According to r²SCAN+rVV10, a C atom (in CO; bonded to O, and to 3 Ta of the surface) of the adsorbed product of the step W(CO)5* → W(CO)4* + CO* (earlier: W(CO)6 dissociates at its bond to CO) on clean (110) surface of tantalum (coverage 0.81 per nm²) (remark: the product may have lower forms) has a bond length C-O of 1.35 Å, a shortest bond length C-Ta (to the surface) of 2.01 Å, a longest bond length C-Ta (to the surface) of 2.22 Å and a height above the adsorbate-free surface's top heavy atom of 1.3 Å.

At the r²SCAN+rVV10 level, a C atom (in CO; bonded to O, and to 3 Mo of the surface) of the adsorbed product of the step CCTBA → CO* + C11H10Co2O5* (CCTBA dissociates at its Co-C bond) on bare Mo(110) (coverage 0.89 per nm²) (remark: the product may have lower forms) shows a bond length C-O of 1.26 Å, a shortest bond length C-Mo (to the surface) of 1.95 Å, a longest bond length C-Mo (to the surface) of 2.33 Å and a height above the adsorbate-free surface's top heavy atom of 1.5 Å.